Computed values

With r2SCAN meta-GGA, we obtain for an O atom (bonded to 1 In, 1 Ga and 1 Zn at 1.83 to 2.06 Å) in InGaZnO₄ in a low-density amorphous state at 5.53 g/cm³ (non-defective cell, melt-quench realization 3) (remark: such values missed their lab check; a learned potential made the glass) a quadrupole coupling C_Q of ¹⁷O of 5.47 MHz and a field-gradient asymmetry η of 0.54.